Computed values

- a free-standing (011) film of 8 cation layers cut from polar orthorhombic (Pca21) ZrO2, polar axis c, with 3 × (O added as a peroxide) on each face per 38 Å² cell: LDA on r2SCAN+rVV10 geometries (remark: not checked against measurements; includes the effect of the field from its faces' net charge; rough, as the bare film leaves this phase) adsorption energy per O atom as peroxide, relative to the bare film and O2 (negative if favorable) 0.300 eV
- unsupported 2-cation-layer (100) slab cleaved from ferroelectric o-HfO2 (Pca21), polar axis: c, adsorbed H2O: 2 per face, cell area: 25 Å²: PBEsol on r2SCAN+rVV10 geometries (remark: the same calculation in r2SCAN+rVV10 missed its lab check; rough, as the bare film leaves this phase) reaction energy per H2O taken up by the bare film (negative if exothermic) -1.254 eV
- unsupported 8-cation-layer (011) slab cleaved from ferroelectric o-Hf0.5Zr0.5O2 (Pca21), polar axis c, Hf and Zr in alternate planes, with 1 × (O replaced by N on the positive face and O replaced by F on the negative face) per 37 Å² cell: one-shot HSE06 on r2SCAN+rVV10 orbitals and geometries (remark: not checked against measurements; rough, as the bare film leaves this phase) energy change from the bare film (per pair of charges put on the faces, taking up HF and NH3 and giving off H2O, negative if favorable) 1.838 eV